r2SCAN gives one F atom replacing one O atom in amorphous In-Ga oxide (In:Ga atomic ratio 1:5) (charge -1, as a fluoride ion, with two electrons trapped near it, with F bonded to Ga at 2.00 Å, Ga at 2.01 Å) (remark: a learned potential made the glass; in a larger cell the conduction band may take its electrons) a highest defect-mode frequency in the harmonic, fixed-host approximation of 374 cm⁻¹ and a net charge on that F (Bader partitioning) of -0.81 e.
r2SCAN predicts that N on O's site in amorphous InGaZnO4 (cooled at 270 K/ps) (charge -1, as a nitride ion, with N bonded to Ga at 1.83 Å, Zn at 1.97 Å, Zn at 2.02 Å, In at 2.09 Å) (remark: a learned potential made the glass) has a highest defect-mode frequency in the harmonic, fixed-host approximation of 802 cm⁻¹ and a net charge on that N (Bader partitioning) of -1.58 e.
r2SCAN gives one N atom replacing one O atom in amorphous In-Ga oxide (In:Ga atomic ratio 1:2) (q = -1, nitride configuration, d(N–Ga) = 1.86 Å, d(N–In) = 2.09, 2.21, 2.27 Å) (remark: a learned potential made the glass) a highest defect-mode frequency in the harmonic, fixed-host approximation of 700 cm⁻¹ and a net charge on that N (Bader partitioning) of -1.54 e.
r2SCAN gives one N atom replacing one O atom in amorphous In-Zn oxide (In:Zn atomic ratio 1:2) (q = -1, nitride configuration, d(N–Zn) = 1.93 Å, d(N–In) = 2.15, 2.18, 2.21 Å) (remark: a learned potential made the glass) a highest defect-mode frequency in the harmonic, fixed-host approximation of 628 cm⁻¹ and a net charge on that N (Bader partitioning) of -1.55 e.
r2SCAN predicts that Cl_i in a-In-Zn-O (In:Zn = 1:5) (charge -1, as a chloride ion, with Cl bonded to Zn at 2.55 Å, In at 2.55 Å, Zn at 2.77 Å, Zn at 2.81 Å) (remark: a learned potential made the glass) has a highest defect-mode frequency in the harmonic, fixed-host approximation of 252 cm⁻¹ and a net charge on that Cl (Bader partitioning) of -0.69 e.
r2SCAN predicts that F interstitial in amorphous In-Ga-Zn-O (In:Ga:Zn = 1:3:6) (charge state -1, F⁻ ion bound to Ga (1.95 Å), Zn (2.21 Å) and Zn (2.33 Å)) (remark: a learned potential made the glass) has a highest defect-mode frequency in the harmonic, fixed-host approximation of 378 cm⁻¹ and a net charge on that F (Bader partitioning) of -0.80 e.
r2SCAN predicts that the F_O defect in a-In-Ga-Zn-O with a cation ratio of In:Ga:Zn = 2:2:1 (charge +1, as a fluoride ion, with F bonded to Zn at 2.02 Å, In at 2.17 Å, In at 2.47 Å, In at 2.56 Å) (remark: a learned potential made the glass) has a highest defect-mode frequency in the harmonic, fixed-host approximation of 401 cm⁻¹ and a net charge on that F (Bader partitioning) of -0.80 e.
r2SCAN gives the F_O defect in a-In-Ga-Zn-O with a cation ratio of In:Ga:Zn = 4:1:1 (charge -1, as a fluoride ion, with two electrons trapped near it, with F bonded to In at 2.15 Å, In at 2.23 Å, In at 2.25 Å) (remark: a learned potential made the glass; in a larger cell the conduction band may take its electrons) a highest defect-mode frequency in the harmonic, fixed-host approximation of 412 cm⁻¹ and a net charge on that F (Bader partitioning) of -0.81 e.
r2SCAN predicts that the F_O defect in a-In-Ga-Zn-O with a cation ratio of In:Ga:Zn = 10:1:1 (charge -1, as a fluoride ion, with two electrons trapped near it, with F bonded to In at 2.15 Å, In at 2.24 Å) (remark: a learned potential made the glass; in a larger cell the conduction band may take its electrons) has a highest defect-mode frequency in the harmonic, fixed-host approximation of 355 cm⁻¹ and a net charge on that F (Bader partitioning) of -0.81 e.
r2SCAN predicts that one F atom replacing one O atom in amorphous In-Ga oxide (In:Ga atomic ratio 1:1) (charge -1, as a fluoride ion, with two electrons trapped near it, with F bonded to Ga at 1.82 Å, Ga at 2.19 Å) (remark: a learned potential made the glass; the ion has left its site, so it's more like an interstitial near a neutral vacancy) has a highest defect-mode frequency in the harmonic, fixed-host approximation of 509 cm⁻¹ and a net charge on that F (Bader partitioning) of -0.80 e.
r2SCAN predicts that one F atom replacing one O atom in amorphous In-Zn oxide (In:Zn atomic ratio 2:1) (charge -1, as a fluoride ion, with two electrons trapped near it, with F bonded to In at 2.32 Å, In at 2.40 Å, In at 2.48 Å) (remark: a learned potential made the glass; in a larger cell the conduction band may take its electrons) has a highest defect-mode frequency in the harmonic, fixed-host approximation of 238 cm⁻¹ and a net charge on that F (Bader partitioning) of -0.82 e.
r2SCAN gives F on O's site in amorphous In-Ga-Zn oxide (In:Ga:Zn = 1:1:2) (charge +1, as a fluoride ion, with F bonded to Zn at 2.05 Å, Zn at 2.09 Å, In at 2.21 Å) (remark: a learned potential made the glass) a highest defect-mode frequency in the harmonic, fixed-host approximation of 342 cm⁻¹ and a net charge on that F (Bader partitioning) of -0.80 e.
r2SCAN gives the F_O defect in a-In-Ga-Zn-O with a cation ratio of In:Ga:Zn = 2:3:1 (q = +1, fluoride, d(F–Ga) = 1.90 Å, d(F–In) = 2.36 Å) (remark: a learned potential made the glass) a highest defect-mode frequency in the harmonic, fixed-host approximation of 408 cm⁻¹ and a net charge on that F (Bader partitioning) of -0.80 e.
r2SCAN gives F_O in a-In2O3 (charge +1, as a fluoride ion, with F bonded to In at 2.17 Å, In at 2.23 Å, In at 2.37 Å, In at 2.64 Å) (remark: a learned potential made the glass) a highest defect-mode frequency in the harmonic, fixed-host approximation of 388 cm⁻¹ and a net charge on that F (Bader partitioning) of -0.81 e.
r2SCAN predicts that a water interstitial (H2O or 2 OH) in amorphous In-Ga-Zn oxide of atomic ratio In:Ga:Zn = 5:1:3 (charge 0, as two hydroxyls, with O bonded to In at 2.11 Å, Zn at 2.12 Å, In at 2.28 Å, and O bonded to Zn at 2.13 Å, In at 2.28 Å, Zn at 2.37 Å, Zn at 2.50 Å) (remark: a learned potential made the glass) has a highest defect-mode frequency in the harmonic, fixed-host approximation of 3695 cm⁻¹ and an avg. Bader charge per atom of that O of -1.29 e.
r2SCAN gives the F_O defect in a-In-Ga-Zn-O with a cation ratio of In:Ga:Zn = 1:2:1 (charge -1, as a fluoride ion, with two electrons trapped near it, with F bonded to In at 2.16 Å, In at 2.22 Å, In at 2.59 Å) (remark: a learned potential made the glass; the ion has left its site, so it's more like an interstitial near a neutral vacancy) a highest defect-mode frequency in the harmonic, fixed-host approximation of 337 cm⁻¹ and a net charge on that F (Bader partitioning) of -0.80 e.
r2SCAN gives the N_O defect in a-In-Ga-Zn-O with a cation ratio of In:Ga:Zn = 3:1:1 (charge -1, as a nitride ion, with N bonded to In at 2.12 Å, In at 2.20 Å, In at 2.27 Å, In at 2.31 Å, In at 2.49 Å) (remark: a learned potential made the glass) a highest defect-mode frequency in the harmonic, fixed-host approximation of 569 cm⁻¹ and a net charge on that N (Bader partitioning) of -1.58 e.
r2SCAN predicts that the F_O defect in a-In-Ga-Zn-O with a cation ratio of In:Ga:Zn = 1:1:4 (charge +1, as a fluoride ion, with F bonded to Ga at 2.05 Å, In at 2.22 Å, Zn at 2.46 Å) (remark: a learned potential made the glass) has a highest defect-mode frequency in the harmonic, fixed-host approximation of 314 cm⁻¹ and a net charge on that F (Bader partitioning) of -0.80 e.
r2SCAN predicts that interstitial O in amorphous In-Ga-Zn oxide (In:Ga:Zn = 2:1:1) (charge -2, as an oxide ion, with O bonded to Zn at 1.95 Å, In at 2.05 Å, In at 2.14 Å, In at 2.47 Å) (remark: a learned potential made the glass) has a highest defect-mode frequency in the harmonic, fixed-host approximation of 609 cm⁻¹ and a net charge on that O (Bader partitioning) of -1.27 e.
r2SCAN gives F_i in a-In-Ga-O (In:Ga = 2:1) (q = -1, fluoride, d(F–Ga) = 1.87 Å, d(F–In) = 2.24 Å) (remark: a learned potential made the glass) a highest defect-mode frequency in the harmonic, fixed-host approximation of 458 cm⁻¹ and a net charge on that F (Bader partitioning) of -0.80 e.
r2SCAN predicts that F interstitial in amorphous In-Ga-Zn-O (In:Ga:Zn = 1:4:1) (q = -1, fluoride, d(F–Ga) = 1.90 Å, d(F–Zn) = 2.01 Å) (remark: a learned potential made the glass) has a highest defect-mode frequency in the harmonic, fixed-host approximation of 451 cm⁻¹ and a net charge on that F (Bader partitioning) of -0.80 e.